Task: estimate the r²SCAN+rVV10 result for C14H12Cl6Si2 [P-1].
Answer: E_form -0.34 eV/atom

Q: What does r²SCAN give for BaMg2PtGe [I4mm]?
A: The E_form is -0.69 eV/atom.